Simulation summary

compound; symmetry; functional; elastic constant (C46) [GPa]
BaCuBS3; C2/m; DFT (r2SCAN); -1.0